Crystal; Space group; System; Theory; Remark; Change in the relaxed work of separation per Cd atom (its segregation energy from the crystal to the new surface, negative if it embrittles) [eV]; Relative change in the relaxed work of separation (from the pure crystal's) [%]
Mo; Im-3m; cleavage through a sheet of Cd on Mo sites in the (100) plane, 2.52 Cd per nm² or 1 per 4 primitive cells of the plane, neutral cell, cut between atomic planes 1.58 Å apart; RPBE on rescaled r2SCAN geometries; "the same calculation in r2SCAN missed its lab check; may be of another magnetic state"; -3.09; -20.6